Calculations on tetragonal (P42/nmc) HfO2 with Y on 6.25% of the cation sites and compensating vacancies on 1.56% of the O sites (clamped to the polar phase's (001) plane at +1% biaxial strain, in its own lowest orientation, one quasi-random Hf30Y2O63 cell) with r²SCAN+rVV10 (remark: not checked against measurements; the tetragonal cell is distorted, and is tetragonal only on average) yield a ⟨ε_∞⟩ of 4.58.

Calculations on the reaction acac* + HCOOH* → Hacac* + HCOO* on Ir(211) (Hacac: acetylacetone (enol), acac: acetylacetonate) with harmonic transition-state theory on RPBE//rev-vdW-DF2 (remark: the saddle is mainly another motion than the bond's breaking) yield a log₁₀(k_1/s⁻¹), forward step, per site with θ = 1 for each adsorbed reactant, T = 200 °C of 7.4, a log₁₀(k_1/s⁻¹), forward step, per site with θ = 1 for each adsorbed reactant, T = 300 °C of 8.2, a log₁₀(k_1/s⁻¹), forward step, per site with θ = 1 for each adsorbed reactant, T = 400 °C of 8.7 and a log10 of the site-normalized backward rate constant in s⁻¹ at unit coverages, 300 °C of 5.4.

Calculations on an In atom (neighbours O at 2.08, 2.12, 2.21 and 2.23 Å; nearest metal Zn at 2.84 Å; 1.8 Å from the defect) with the most spin in its sphere at an O vacancy (charge +1; the missing O was bonded to 3 In and 1 Zn; nearest metals In at 1.8 Å, Zn at 1.9 Å, In at 2.5 Å, In at 2.6 Å and Ga at 3.5 Å) in glassy InGaZnO4 with r2SCAN meta-GGA (remark: a learned potential made the glass; this form is never the stable one in HSE06) yield a s-projected atomic spin population (PAW sphere) of 0.098 electrons, an α minus β p-electron population in the atom's PAW sphere of 0.094 electrons and a d-orbital spin population in the atom's PAW sphere of 0.009 electrons.

With optB88-vdW//r²SCAN+rVV10, we obtain for the reaction RuCp2 → Ru(C5H5)* + C5H5* (RuCp2 = bis(cyclopentadienyl)ruthenium) on clean NiAl(110) (lateral cell area: 0.92 nm²) (remark: r2SCAN+rVV10 missed its lab check on barriers; a higher saddle may lie on the way; a lower path may exist; other bonds change too; the saddle covers only part of the step) a surface reaction barrier starting from the adsorbed state of 1.71 eV and an apparent barrier (transition state vs. separated reactants) of 1.00 eV.

With PBE0-D3(BJ)//ωB97X-D3(BJ), we obtain for gaseous NHCl (name: chlorohydridonitrogen) (remark: not checked against measurements) a vertical ionization potential of 10.86 eV, a vertical electron affinity of 0.91 eV, an AEA of 1.06 eV and a vertical photodetachment energy of the anion of 1.24 eV.

Calculations on the gas-phase reaction [Li(NEt2)]2 → 2 Li(NEt2) with a collision-limit estimate on r²SCAN-D4//PBE0-D3(BJ) (remark: not checked against measurements) yield a log₁₀ of the upper-bound high-pressure-limit rate coefficient in s⁻¹ at 200 °C of -3.9, a log₁₀ of the upper-bound high-pressure-limit rate coefficient in s⁻¹ at 300 °C of 0.0 and a log₁₀ of the upper-bound high-pressure-limit rate coefficient in s⁻¹ at 400 °C of 2.8.

Calculations on F_i in a-Ga-Zn-O (Ga:Zn = 5:1) (fluoride site at q = -1, bond lengths F–Ga 1.96 Å and F–Zn 2.04 Å, E_F at the CBM, referenced to ½F2) with r2SCAN meta-GGA (remark: a learned potential made the glass; not checked against measurements; one site in one model) yield a formation energy in charge state -1 of -3.68 eV.

With transition-state theory on r²SCAN+rVV10, we obtain for the reaction O-AlMe(OiPr)* + NH3 → O-Al(NH2)(OiPr)* + CH4 (co-reactant's ligand exchange; following O-H* + AlMe2(OiPr) → O-AlMe(OiPr)* + CH4; the grafted Al is bonded to one O and one OH of the surface) on α-cristobalite SiO2(101) with 4.9 single silanols per nm² (1.63 nm² cell) (remark: this method missed its lab check on barriers) a log10 of the rate constant in s⁻¹ from the adsorbed state at 300 °C of 0.2 and a log10 of the rate constant in s⁻¹ from the adsorbed state at 400 °C of 2.1.

With HSE06 on r²SCAN geometries, we obtain for Co on Ge's site at the 30° Shockley partial in Ge (Fd-3m) (Burgers vector 1/6⟨112⟩, line along ⟨110⟩, glide plane (111), core structure: glide set, with its core atoms paired along the line, one defect per 16.1 Å of line) (remark: not checked against measurements; an electronic state is unsure) a most stable charge state at the dislocation core with the Fermi level at mid-gap of -1 e, a thermodynamically stable defect charge state in bulk, midgap Fermi level of -2 e, an ε(0/-1) − E_VBM in the bulk of 0.11 eV and an ε(-1/-2) − E_VBM in the bulk of 0.25 eV.

Calculations on an isolated system of one neutral yttrium atom and one neutral tungsten atom (lowest electronic state found, relative to the separated-atom limit) with scalar-relativistic ωB97M-V (remark: not checked against measurements; lacks spin-orbit coupling, which matters here) yield a pair potential V(r) at r = 1.1 Å of 138.9 eV, a pair potential V(r) at r = 1.2 Å of 87.18 eV, a pair potential V(r) at r = 1.3 Å of 54.39 eV, a pair potential V(r) at r = 1.4 Å of 33.28 eV, a pair potential V(r) at r = 1.5 Å of 19.82 eV and a pair potential V(r) at r = 1.6 Å of 11.36 eV.

With ωB97M-V//ωB97X-D3(BJ), we obtain for gaseous MnF3⁺ (cation of: manganese trifluoride) a spin multiplicity of the ground state of 4.

Calculations on the reaction Zn (adatom) + Ga (top layer) → Zn (top layer) + Ga (adatom) (an adatom's exchange into the top layer) on unpassivated clean GaN(10-10) surface (1.32 nm² slab cell) with transition-state theory on ωB97M-V//r²SCAN+rVV10 (remark: not checked against measurements) yield a decadic logarithm of the kinetic constant for passing over the barrier, k in s⁻¹, at 700 °C of 6.6, a decadic logarithm of the kinetic constant for passing over the barrier, k in s⁻¹, at 900 °C of 7.7 and a decadic logarithm of the kinetic constant for passing over the barrier, k in s⁻¹, at 1100 °C of 8.4.